compound; symmetry; method; valence-band spin-splitting energy [meV]; valence-band spin-splitting coefficient α [eV Å]; conduction band spin-splitting energy [meV]
LiNbFeGe; F-43m, cubic; r2SCAN with spin–orbit coupling; 0.00; 0.06; 0.00